First-principles data

Crystal & Symmetry & Method & Result \\
\hline
monoclinic ThB$_{2}$O$_{5}$ & C2/c & r²SCAN & B/G ratio 2.03; longitudinal sound velocity 4.81 km s⁻¹; transverse sound velocity 2.62 km s⁻¹; average sound velocity 2.93 km s⁻¹; Debye temperature T$_{D}$ 373 K; minimum phonon thermal conductivity 1.0 W/m-K \\
tetragonal Cu$_{2}$Sn & P4/nmm & r²SCAN & plasma frequency ω$_{p}$ 8.04 eV; root-mean-square Fermi velocity 11.0 ×10⁵ m/s; ρ$_{0λ}$ product 8.69 ×10⁻¹⁶ Ω m²; minimum plasma energy ħω_p 7.35 eV; plasma frequency along the direction where it is highest 8.36 eV; resistivity–mean free path product along the best axis 8.04 ×10⁻¹⁶ Ω m² \\
monoclinic Mg$_{2}$Ag$_{2}$Au$_{3}$ & C2/m & r²SCAN & plasma frequency ω$_{p}$ 7.00 eV; root-mean-square Fermi velocity 11.5 ×10⁵ m/s; ρ$_{0λ}$ product 11.9 ×10⁻¹⁶ Ω m²; minimum plasma energy ħω_p 6.63 eV; plasma frequency along the direction where it is highest 7.52 eV; resistivity–mean free path product along the best axis 10.5 ×10⁻¹⁶ Ω m² \\
monoclinic C$_{4}$H$_{10}$N$_{8}$O$_{8}$ & P2$_{1}$/c & r²SCAN+rVV10 shifted to the HSE06 gap & direct-transition absorption onset at α = 1 × 10⁴ cm⁻¹ 4.76 eV; calculated absorption threshold measured from the band-gap energy 0.02 eV; direct-transition absorption onset at α = 10 × 10⁴ cm⁻¹ 4.90 eV; direct absorption coefficient at 589 nm 0.00 per μm; maximum theoretical PV efficiency for a 0.5-micrometer-thick absorber (direct absorption only) 0.0 % \\
Hf2MoCo & P4/mmm & r²SCAN & optical reflectivity R at 450 nm 48 %; optical reflectivity R at 550 nm 51 %; optical reflectivity R at 633 nm 50 %; optical reflectivity R at 650 nm 50 % \\
cubic HfCu$_{4}$Sn & F$\bar{4}$3m & r²SCAN & CIE L* 86; color coordinate a* 0.00; colour coordinate b* 4; CIE 1976 a,b chroma 4 \\
Na3In3GeO8 & R-3m & r²SCAN & conduction-band effective mass 0.33 m_0 \\
MnPd9Al2 & P4/mmm & r²SCAN & formation energy from the elements -0.52 eV/atom \\
C6H12ClNO3 & P21 & r²SCAN+rVV10 & NN H–O separation 0.98 angstrom; NN H–N separation 1.04 angstrom; NN C–H separation 1.09 angstrom; NN C–O separation 1.21 angstrom; NN H–Cl separation 2.12 angstrom \\
rhombohedral Cs$_{3}$Ac$_{3}$PuS$_{8}$ & R$\bar{3}$m & r²SCAN+rVV10 & in-plane (ab) electron effective mass 14 m_0 \\
trigonal Na$_{2}$MnCrF$_{7}$ & P3$_{1}$21 & r²SCAN+U & NN Cr–F separation 1.89 angstrom; NN Mn–F separation 2.07 angstrom; NN Na–F separation 2.15 angstrom \\
Hf2WRu5B2 & P4/mbm & r²SCAN & mean Hf Bader volume 12.2 Å^3; mean W Bader volume 14.3 Å^3; mean Ru Bader volume 16.1 Å^3; mean B Bader volume 7.8 Å^3 \\